Q: What does harmonic transition-state theory on optB88-vdW//rev-vdW-DF2 give for CH₃CH(CH₃)OH(ads) → CH₃CH(CH₂)OH(ads) + H(ads) on Mo(110) at a N(CH₃)₂ precoverage of 4.5 nm⁻² (simulation cell of 1.12 nm² in the surface plane) (remark: the same calculation in rev-vdW-DF2 missed its lab check on clean surfaces' barriers; the layer rearranges into a higher form than its reference, and a lower one may exist; may be too fast, as any rise to the separated fragments isn't counted)?
A: The log10 of the forward rate coefficient in s⁻¹ at 200 °C is 0.6, the log10 of the forward rate coefficient in s⁻¹ at 300 °C is 2.3, the log10 of the forward rate coefficient in s⁻¹ at 400 °C is 3.6 and the log10(sr) at 300 °C, with sr the reactive sticking coefficient without blocking by the layer is -9.8.

Q: What does harmonic transition-state theory on optB88-vdW//rev-vdW-DF2 give for CH₃CO* → CH₃C* + O* on Rh(100) (remark: the same calculation in rev-vdW-DF2 missed its lab check on barriers)?
A: The log10 of the forward rate coefficient in s⁻¹ at 200 °C is 3.4, the log10 of the forward rate coefficient in s⁻¹ at 300 °C is 5.1, the log10 of the forward rate coefficient in s⁻¹ at 400 °C is 6.3 and the common logarithm of the rate constant of the back reaction in s⁻¹ per site, at 300 °C and unit coverages is 3.4.

Task: estimate the harmonic transition-state theory on rev-vdW-DF2 result for HI* → H* + I* on PF₃-precovered Ru(0001) (2.9 PF₃/nm²) (simulation cell of 1.02 nm² in the surface plane) (remark: this method missed its lab check on clean surfaces' barriers; the saddle is mainly another motion than the bond's breaking).
Answer: log10 of the forward rate coefficient in s⁻¹ at 200 °C 12.6, log10 of the forward rate coefficient in s⁻¹ at 300 °C 12.6, log10 of the forward rate coefficient in s⁻¹ at 400 °C 12.6 and common logarithm of the rate constant of the back reaction in s⁻¹ per site, at 300 °C and unit coverages -5.5

Task: estimate the harmonic transition-state theory on rev-vdW-DF2 result for Ir(cod)* + O* → Ir(cyclo[CCH₂CH₂CHCHCH₂CH₂CH])* + OH* on Ir(100) (cod: 1,5-cyclooctadiene) (remark: this method missed its lab check on barriers).
Answer: log10 of the forward rate coefficient in s⁻¹ per surface site at 200 °C, for unit coverages of the reactants 6.0, log10 of the forward rate coefficient in s⁻¹ per surface site at 300 °C, for unit coverages of the reactants 7.1, log10 of the forward rate coefficient in s⁻¹ per surface site at 400 °C, for unit coverages of the reactants 7.9 and common logarithm of the rate constant of the back reaction in s⁻¹ per site, at 300 °C and unit coverages 5.1